compound  space group  case  functional  remark  surface energy σ [J m⁻²]
TiSiN2O  Cc  (010) surface, 5.8 Å film  DFT-PBEsol  -  1.6
LaNiBN(001) surface  No. 129  14.7 Å film  vdW-DF2  doubtful: it includes the strain energy of another functional's geometry  0.8
Sr2CuO4(001) surface  No. 139  18.6 Å film  PBE+D3(BJ)  doubtful: it includes the strain energy of another functional's geometry  0.8
TiN(001) surface  -  16.8 Å film  PET-MAD-S 1.6 (machine-learned potential)  -  1.3